[r2SCAN meta-GGA] AlAu (space group P4/nmm), (0 0 1) surface plane, 15.8 Å thin film: work function = 4.24 eV
[DFT (PBEsol)] NbW2TiO8 (space group Cmm2), (0 1 0) surface plane, 3.4 Å thin film: work function = 5.08 eV
[r2SCAN meta-GGA] RuPdGeSi (space group Pmn21), (010) surface, 11.3 Å film (remark: doubtful): work function = 4.78 eV
[DFT (PBEsol)] 9R Li (space group R-3m), (0001) surface, 22.3 Å film: work function = 3.30 eV; vs lab value: Li (Im-3m): work function = 2.93 eV (polycrystal, field emission)
[MGGAC] Pt3TeS2Se3, As_{Se} (site 3 of 3) in a sheet, 1/9 substitution (remark: doubtful): work function = 5.71 eV
[DFT (PBEsol)] InLa3Mg2 (space group P4/mmm), (1 1 0) surface plane, 5.5 Å thin film: work function = 3.58 eV
[HLE17] Al3Zn4 (space group P6_3/m), (0001) surface plane, 11.5 Å thin film: work function = 4.55 eV
[r2SCAN meta-GGA] YLaO2 (space group R-3m), (10-10) surface plane, 11.0 Å thin film: work function = 2.63 eV